DFT results

lutetium oxyselenide [P-3m1, #164] | HSE | computed band-gap energy 3.03 eV
MoFe6Sb4 [I4mm] | r²SCAN | ρ 7.58 g/cm^3 | energy relative to competing phases 221 meV/atom | cohesive energy of the solid 3.76 eV atom⁻¹ | DOS at the Fermi level 0.49 per eV per atom